{"compound": "amorphous phase of Al₂SiO₅", "system": "reaction Al-O + HF → Al-F + H-O of one molecule with one Al-O bond, at one 1.8 Å bond picked as typical, with the attacked Al bonded to 4 O, and the leaving O to 3 Al at angles of 123° and 127° to the bond", "method": "r2SCAN on r2SCAN+rVV10 geometries", "remark": "the same calculation in r2SCAN+rVV10 missed its lab check on reaction energies; a learned potential made the glass; other bonds change too; the search is unsure in glasses with a metal; the molecule falls apart with no barrier; the attacked bond doesn't fully break", "net reaction energy E_rxn (reference: molecule in vacuum and empty glass matrix, negative values favorable) [eV]": 0.20}
{"compound": "H interstitial in an amorphous In-Zn mixed oxide (In:Zn = 1:2 by moles of metal)", "system": "156-atom sample no. 4, Fermi level at the conduction band minimum, against ½H2", "method": "HSE06 (relaxed in HSE06)", "remark": "a learned potential made the glass; not checked against measurements", "lowest defect formation energy over all sites, charge state +1 [eV]": -1.23, "formation energy E_f at the most favorable site for charge -1, with the -1 state restricted to the hydride [eV]": 0.96}
{"compound": "Al₂O₃(0001) (α phase, clean surface)", "system": "surface O atom (bonded to H and 3 Al; donating an H bond to O; 0.1 Å below the adsorbate-free surface's top heavy atom) beside reacted CF3COOH (split into C2F3O2 (on Al) and H (on O)), coverage 0.73 per nm²", "method": "PBEsol ΔSCF on r2SCAN+rVV10 geometries", "remark": "its lab check passed, but had no case like this; other products may be lower", "oxygen 1s ionisation energy referred to the adsorbate-free surface's vacuum level after calibration against a single measured line [eV]": 537.59, "O 1s core-level shift with respect to the substrate line [eV]": 2.13}
{"compound": "gaseous VO(OH)⁺", "system": "doublet, cation of: hydroxooxovanadium", "method": "ωB97X-D3(BJ)", "harmonic wavenumber of normal mode 1 of 6 in order of increasing frequency [1/cm]": 246, "harmonic wavenumber of normal mode 2 of 6 in order of increasing frequency [1/cm]": 440, "harmonic wavenumber of normal mode 3 of 6 in order of increasing frequency [1/cm]": 617, "harmonic wavenumber of normal mode 4 of 6 in order of increasing frequency [1/cm]": 871, "harmonic wavenumber of normal mode 5 of 6 in order of increasing frequency [1/cm]": 1213, "harmonic wavenumber of normal mode 6 of 6 in order of increasing frequency [1/cm]": 3829}
{"compound": "sublimation 1/2 Al2(C8H15N2)2(Et)4(s) → AlC12H25N2(g) (C8H15N2 has SMILES CCC(C)N=C1CCC[N-]1)", "system": "molecular crystal, space group P21/c, 2 formula units per primitive cell", "method": "rev-vdW-DF2", "remark": "this method missed its lab check on differences between like compounds; this functional's sublimation energies depend on the pseudopotentials", "energy of sublimation in the static-lattice approximation [kJ/mol]": 142.2, "estimated sublimation enthalpy ΔH_sub at 298 K (static ΔE_sub − 2RT) [kJ/mol]": 137.2}
{"compound": "a-Ta₂O₅ (4.7 OH/nm²)", "system": "reaction C5H7O2* + H* → Hacac at a full inhibitor layer of acetylacetone (enol) (bound by Hacac + OH* → C5H7O2* + H2O; 3.1 per nm²), 1.27 nm² cell", "method": "ωB97M-V//r2SCAN+rVV10", "remark": "r2SCAN+rVV10 missed its lab check on layers' densities and losses; one patch of a glass that a learned potential made; other bonds change too; the gaseous product is hardly bound there; the slab has a lower form", "ΔE_rxn (adsorbed products) [eV]": 1.31}
{"compound": "Mn + Fe system (two neutral atoms in free space)", "system": "lowest electronic state found, classical scattering by the repulsive part of the potential, Mn striking Fe at rest, by laboratory energy", "method": "scalar-relativistic r2SCAN", "remark": "not checked against measurements", "Sn(E = 198 eV) [eV Å²]": 283, "Sn(E = 595 eV) [eV Å²]": 540, "Sn(E = 1984 eV) [eV Å²]": 996, "Sn(E = 5951 eV) [eV Å²]": 1580}
{"compound": "the reaction iPr-dad* → CH3CH(CH3)NCHCHNC(CH3)CH3* + H* on Ni/Si-terminated NiSi(111)", "system": "iPr-dad: 1,4-diisopropyl-1,4-diazabutadiene", "method": "rev-vdW-DF2", "transition-state C–H bond length for the bond being broken [Å]": 1.71, "magnitude of the imaginary frequency at the transition state in the rigid-slab approximation [1/cm]": 894, "transition-state net Bader charge of the adsorbate [e]": -2.66, "ZPE correction to the forward barrier [eV]": -0.21}
{"compound": "a Ge dangling bond (backed by two Ge and one O) near the interface of SiO2 on Ge(001)", "system": "0.6 Å into the Ge from interface 1, total charge +1, reaction: Ge-H + H in a bond of the channel → bare Ge + H2", "method": "r2SCAN meta-GGA", "remark": "one path at one site in one model; an end point may not be fully relaxed; not checked against measurements", "initial state (IS) energy with the noninteracting neutral dangling bond, H₂ gas molecule and Ge valence-band-edge hole as the reference [eV]": 0.18, "energy of the transition state with respect to a lone neutral dangling bond, a free H₂ molecule and a hole at the Ge VBM [eV]": 0.86}
{"compound": "CH₃O adlayer on the Si-terminated C54 TiSi₂(111) surface", "system": "1.36 nm² cell", "method": "r2SCAN+rVV10//rev-vdW-DF2", "remark": "not checked against measurements; the surface itself rearranges; may be far too high, as forms that rebuild the surface were set aside", "mean formation energy per adsorbate at 11.7 per nm², referenced to CH₄(g), H₂O(g) and H₂(g) [eV]": 0.40}
{"compound": "HCOO on EtCp-precovered Ru(0001) (1.3 EtCp/nm²)", "system": "1.59 nm² cell", "method": "RPBE//rev-vdW-DF2", "remark": "the same calculation in rev-vdW-DF2 missed its lab check on clean surfaces", "formation energy taking H₂O(g), CH₄(g) and H₂(g) as reference states [eV]": 1.64}
{"compound": "aqueous-phase [Au(C₂H₇NO)(H₂O)]+", "system": "linear, singlet, ligand bound by 1 amine N, protonated at alcohol O; ligand, in any protonation state: ethanolamine", "method": "B3LYP-D4/C-PCM with 12 explicit outer waters", "mean Au–N_amine distance [Å]": 2.048, "average Au–O distance to the coordinated water molecules [Å]": 2.070, "hydrogen-bond number NHB (donor: solute, acceptor: outer waters)": 4, "number of H-bonds accepted from outer-shell waters": 2}
{"compound": "parallel bilayer of InSe in AbbA AbbA stacking", "system": "under a vertical pressure of 0.5 GPa, sites lettered from the bottom, anions in capitals", "method": "HSE06-D3(BJ) on r2SCAN+rVV10 geometries", "remark": "not checked against measurements; sensitive to the layer spacing, which this method didn't relax", "energy (enthalpy) relative to AbbA BccB stacking [meV per unit cell]": 169.26}
{"compound": "gaseous W(vinyl)Cl5", "system": "name: pentachloro(vinyl)tungsten", "method": "B2GP-PLYP-D3(BJ)//ωB97X-D3(BJ)", "remark": "not checked against measurements", "IE_v [eV]": 10.04, "adiabatic ionization energy (rearranged cation) [eV]": 7.61, "EA (vertical) [eV]": 3.34, "adiabatic EA [eV]": 3.68, "vertical detachment energy (VDE) of the anion [eV]": 3.79}
{"compound": "Cl at the Σ3 (111)[1-10] symmetric tilt grain boundary (coherent twin) in fcc Ir", "system": "substituting for Ir, 5.21 solute atoms per nm²", "method": "r2SCAN meta-GGA", "remark": "the solute changed the boundary's structure", "shortest chlorine-iridium distance [Å]": 2.26, "Bader partial charge on the Cl solute [e]": -0.32, "GB expansion along the plane normal, referenced to the clean GB [Å]": 0.42}
{"compound": "CoSi₂", "space_group": "Fm3̄m", "system": "fluorite-type structure, in compression along [111], other stresses relaxed", "method": "r2SCAN meta-GGA", "remark": "past the first instability in r2SCAN", "stiffness of the softest long-wavelength acoustic mode at 8% compressive strain [GPa]": -2.7, "stiffness of the softest long-wavelength acoustic mode at 12% compressive strain [GPa]": -45.9, "stiffness of the softest long-wavelength acoustic mode at 18% compressive strain [GPa]": -130.4}